Q: What does r2SCAN meta-GGA give for the (10-1) surface of Hg2Al2S5 in C2?
A: The surface energy per unit area is 0.31 J/m².

Q: What does r2SCAN meta-GGA give for CoMnNb(121) in Imma?
A: The surface energy per unit area is 2.43 J/m².

Q: What does r2SCAN meta-GGA give for double perovskite La2LiO6Sb(011)?
A: The surface energy per unit area is 0.96 J/m².

Task: estimate the r2SCAN+rVV10 result for cinnabar-type mercuric selenide(10-10).
Answer: surface energy per unit area 0.32 J/m²

Task: estimate the r2SCAN meta-GGA result for Mg4N4OSr3(10-3) in P2/m.
Answer: surface energy per unit area 0.75 J/m²

Q: What does r2SCAN meta-GGA give for the (100) surface of NaAlO2 in Cm?
A: The surface energy per unit area is 1.26 J/m².

Task: estimate the r2SCAN+rVV10 result for Ag2HgSSe3Sn(11-1) in Cm (remark: perhaps lowered by a distortion).
Answer: surface energy per unit area 0.40 J/m²

Task: estimate the r2SCAN+rVV10 result for BC18F15O2(012) in P-1.
Answer: surface energy per unit area 0.14 J/m²

Q: What does r2SCAN meta-GGA give for Hg3Li2Mg3S9Si(010) in Cm?
A: The surface energy per unit area is 0.42 J/m².

Q: What does r2SCAN meta-GGA give for Al10Ca2Ga4O32Sr10Te(121) in I-4 (remark: may be polar)?
A: The surface energy per unit area is 1.15 J/m².

Q: What does r2SCAN+rVV10 give for Ge2InLa2(100) in P4/mbm?
A: The surface energy per unit area is 1.01 J/m².

Q: What does r2SCAN meta-GGA give for AsCs3Se3W(001) in Pnma?
A: The surface energy per unit area is 0.20 J/m².